Simulation summary

orthorhombic Ca₃Ga₄ [Immm]; r2SCAN meta-GGA; reflectivity for light of wavelength 450 nm: 43 %; reflectivity for light of wavelength 550 nm: 54 %; reflectivity for light of wavelength 633 nm: 53 %; reflectivity for light of wavelength 650 nm: 52 %